According to DFT-r2SCAN, SrBi2Al2O7 in R32 (remark: without LO-TO splitting) has a top optical phonon of 926 cm⁻¹.
At the r2SCAN + spin-orbit coupling level, Cu2BeSiS4 in I-42m shows a undoped Seebeck coefficient (900 K) of -382 μV/K.